First-principles data

DFT (PBEsol) gives FeMnSr$_{2}$O$_{6}$ in P4/mmm ([110], [001] shear strain component = +0.75%) a mean nearest-neighbour distance of 2.051 angstrom, a smallest first-neighbour distance of manganese of 1.897 angstrom and a largest Mn–ligand distance in the first coordination shell of 1.906 angstrom. DFT (PBEsol) gives ordered AlP$_{0.5}$Sb$_{0.5}$ in P$\bar{4}$m2 ([110], [001] shear strain component = +3.6%) a mean nearest-neighbour distance of 2.463 angstrom, a smallest first-neighbour distance of phosphorus of 2.415 angstrom and a largest P–ligand distance in the first coordination shell of 2.435 angstrom. DFT (PBEsol) gives AlGaPSb in P3m1 ([1$\bar{1}$00], [0001] shear strain component = +3.38%) a mean nearest-neighbour distance of 2.447 angstrom, a smallest first-neighbour distance of antimony of 2.581 angstrom and a largest Sb–ligand distance in the first coordination shell of 2.642 angstrom. r2SCAN meta-GGA predicts that ordered HgTe$_{0.5}$S$_{0.5}$ in Cm (lattice parameters set to Cd$_{2}$TeS values) has a mean nearest-neighbour distance of 2.623 angstrom and a mean Hg-site bond distance (CN = 4) of 2.697 angstrom. DFT (PBEsol) gives InAs in Fm-3m (on the lattice of InSb) a mean nearest-neighbour distance of 3.019 angstrom and a mean As-site bond distance (CN = 6) of 3.019 angstrom. DFT-LDA predicts that VWN$_{2}$ in P3m1 ([1$\bar{1}$00], [11$\bar{2}$0] shear strain component = +3.6%) has a mean nearest-neighbour distance of 1.872 angstrom, a smallest first-neighbour distance of tungsten of 1.956 angstrom and a largest W–ligand distance in the first coordination shell of 2.079 angstrom. DFT (PBEsol) predicts that CdY$_{2}$Se$_{4}$ in Fd$\bar{3}$m (lattice parameters set to Y$_{2}$ZnSe$_{4}$ values) has a mean nearest-neighbour distance of 2.627 angstrom and a mean Cd-site bond distance (CN = 4) of 2.567 angstrom. DFT (PBE) predicts that NiAs-type MoN in P63/mmc (-4.5% uniaxial strain along [0001], other dimensions held) has a mean nearest-neighbour distance of 2.136 angstrom, a smallest first-neighbour distance of nitrogen of 2.136 angstrom and a largest N–ligand distance in the first coordination shell of 2.136 angstrom. DFT (PBE) gives TiSc$_{2}$SiO$_{7}$ in Cm (-3.6% biaxial (001) strain at constant perpendicular cell length) a mean nearest-neighbour distance of 1.761 angstrom, a smallest first-neighbour distance of oxygen of 1.608 angstrom and a largest O–ligand distance in the first coordination shell of 2.071 angstrom. DFT (PBE) gives alpha-quartz germanium dioxide in P3$_{2}$21 (remark: doubtful) a mean nearest-neighbour distance of 1.766 angstrom. DFT (PBE) gives AlYScN$_{3}$ in I4mm (lattice parameters set to ScInAlN$_{3}$ values) a mean nearest-neighbour distance of 2.051 angstrom and a mean Y-site bond distance (CN = 6) of 2.278 angstrom. DFT (PBE) gives Al$_{4}$Pd$_{3}$Ag$_{3}$La$_{2}$ in Amm2 (-2.4% biaxial (100) strain at constant perpendicular cell length) a mean nearest-neighbour distance of 2.714 angstrom, a smallest first-neighbour distance of lanthanum of 2.994 angstrom and a largest La–ligand distance in the first coordination shell of 3.618 angstrom.